When Ir2Al3 in Immm is calculated with r2SCAN meta-GGA, the density is 11.19 g/cm3, the decomposition energy ΔE_d (compound minus competing phases) is 51 meV atom⁻¹, the cohesion energy is 5.90 eV per atom and the total density of states (TDOS) at E_F is 0.23 per eV per atom.